{"formula": "an O vacancy with added H near the interface of SiO2 on the polar faces of 4H-SiC (model 3)", "case": "0.8 Å into the amorphous SiO2 from interface 1, the Si face, (0001), of 4H-SiC against SiO2", "xc": "DFT-r2SCAN", "remark": "one site in one model; one charge is only metastable; the passivant doesn't stay bonded at the defect; the same calculation in HSE06 missed its lab check", "E(+3/+1) − EV in terms of the 4H-SiC valence band edge [eV]": -1.34}